Ho3ScO6 (space group Ia-3) | HSE06 (remark: 4f levels left out) | calculated minimum direct energy gap 5.38 eV
Ag₂MgSiS₄ (space group No. 7), carriers: holes | HSE06 with spin-orbit coupling where it matters, at 300 K | density of states effective mass of holes calculated with the HSE06 hybrid functional 1.35 m₀